DFT results

Ti in P63/mmc, randomly located nitrogen interstitial defects (N_i), c = 6.2/100 per lattice site
functional: DFT (PBEsol)
typical N–N NN distance: 3.36 Å
typical shortest N–Ti distance for each N atom: 2.04 Å
typical Ti–Ti NN distance: 2.83 Å

gas-phase dissociative electron attachment e⁻ + Se(OMe) → Se + OCH3⁻
functional: ωB97M-V//ωB97X-D3(BJ)
remark: not checked against measurements
thermochemical threshold E_th(0 K): 0.87 eV

AlN(10-10) passivated with NH2 on Al and H on N, one on each top-layer atom, reaction N-H* + N-AlEt2* → (N)2AlEt* + C2H6 (later ligand exchange; following N-H* + AlEt3 → N-AlEt2* + C2H6; the grafted Al is bonded to one N and one NH2 of the surface), 0.93 nm² slab cell
functional: RPBE//r2SCAN+rVV10
remark: r2SCAN+rVV10 missed its lab check on barriers; a higher saddle may lie on the way; a lower path may exist
energy barrier: 1.33 eV
reverse barrier height with respect to the products in their adsorbed state: 1.27 eV

dimerized Si(100)-(2×1) surface saturated with one H atom per dimer atom, reaction SnCl4 → SnCl3* + Cl* (opening one of the surface's Si-Si bonds), cell footprint 1.18 nm², gas pressure set to 10 Pa
functional: transition-state theory on optB88-vdW//r2SCAN+rVV10
remark: r2SCAN+rVV10 missed its lab check on sticking probabilities; other bonds change too; with estimated vibrations
log10 of the rate constant from the adsorbed state in s⁻¹ at 250 °C: 1.6

amorphous In-Ga-Zn oxide (In:Ga:Zn = 1:3:6), O atom (neighbours Zn at 1.93 Å (which has 4 O), Zn at 2.02 Å (5 O), Zn at 2.05 Å (4 O), In at 2.12 Å (5 O)), defect-free, quenched sample 3, 1 eV broadening, energy scale calibrated to ZnO's measured peak
functional: r2SCAN with half a core hole
remark: such values missed their lab check; a learned potential made the glass
O K-edge absorption threshold (taken at a cross-section of 0.25 Mb): 531.65 eV
center of mass of the O K-edge XAS spectrum between 528 and 548 eV: 539.05 eV
position of the 1st of 4 absorption peaks at the O K edge: 534.4 eV
O K-edge NEXAFS peak energy (2nd peak out of 4): 536.0 eV
O K-edge XAS peak energy E_peak (3rd of 4): 537.8 eV
position of the 4th of 4 absorption peaks at the O K edge: 541.2 eV

gas-phase dissociative electron attachment e⁻ + Al(NEtMe)2 → Al(NEtMe) + NEtMe⁻
functional: r2SCAN-D4//ωB97X-D3(BJ)
remark: not checked against measurements
thermochemical threshold E_th(0 K): 1.53 eV

BeO in P63mc, I1 stacking fault on (0001), under 3% tensile strain along the plane's normal, counting the work against that constant stress
functional: r2SCAN meta-GGA
remark: not checked against measurements
fault energy per unit area: 30.6 mJ/m²

freestanding (101)-oriented rutile TiO2 (P42/mnm) film 6 cation layers thick, 2×1 cell, with 2 × (O replaced by 2 F) on each face per 50 Å² cell
functional: one-shot HSE06 on r2SCAN+rVV10 orbitals and geometries
remark: not checked against measurements; these methods wrongly put other TiO2 phases below rutile
energy relative to the bulk rutile (P42/mnm) phase and free HF and H2O at 0 K: -26.0 meV per cation